DFT (r2SCAN) gives RbPd2H (Fd-3m) a me* of 0.47 m_0.
DFT (r2SCAN) gives InGa7N8 (Cm) a me* of 0.17 m_0.
r2SCAN+rVV10 predicts that SrAgBiS₃ (strontium silver bismuth sulfide) (P2₁/m) has a me* of 0.39 m_0.
DFT (r2SCAN) gives CaLaGa₃O₇ (calcium lanthanum gallium oxide) (P2₁) a me* of 0.42 m_0.
r2SCAN+rVV10 predicts that KSr₂ScCl₈ (potassium strontium scandium chloride) (P2/m) has a me* of 19.00 m_0.
r2SCAN+U gives AgCuFeO₄ (silver copper iron oxide) (C2/m) a me* of 3.10 m_0.
r2SCAN+rVV10 gives K2CaZrSe4 (P2/m) a me* of 0.65 m_0.
DFT (r2SCAN) gives Ti₂CoIrAs₂ (titanium cobalt iridium arsenide) (Pm) a me* of 3.10 m_0.
r2SCAN+rVV10 predicts that ZnCdTeSe (Cc) has a me* of 0.11 m_0.
r2SCAN+rVV10 predicts that Pt₂TeSe₃ (C2/m) has a me* of 0.51 m_0.
r2SCAN+rVV10 predicts that RbNpPo2 (R-3m) has a me* of 0.63 m_0.
DFT (r2SCAN) predicts that CaY₂O₄ (calcium yttrium oxide) (Fd-3m) has a me* of 0.73 m_0.
r2SCAN+rVV10 predicts that C₂₈H₄₀NiO₂P₂ (P-1) has a me* of 15.00 m_0.
DFT (r2SCAN) gives CsSc₂F₇ (cesium scandium fluoride) (Cmmm) a me* of 2.70 m_0.
DFT (r2SCAN) gives Ba2AgWO6 (C2/m) a me* of 1.50 m_0.
r2SCAN+rVV10 predicts that K₃AgS₂ (potassium silver sulfide) (R-3c) has a me* of 0.45 m_0.